{"formula": "RuIr2Sn7 (211) surface", "sg": "No. 139", "xc": "the study of adsorption in HSE06 (starting from r2SCAN's structures)", "HSE06 adsorption energy of C [eV]": 3.65, "adsorption energy E_ads of CH3 calculated with the HSE06 hybrid functional [eV]": 0.62, "difference in adsorption energy (C minus CH3) at the HSE06 level [eV]": 3.03}
{"formula": "Rh3GaAs2 (001) surface", "sg": "No. 11", "xc": "the study of adsorption in HSE06 (starting from r2SCAN+rVV10's structures)", "HSE06 adsorption energy of C [eV]": 2.45}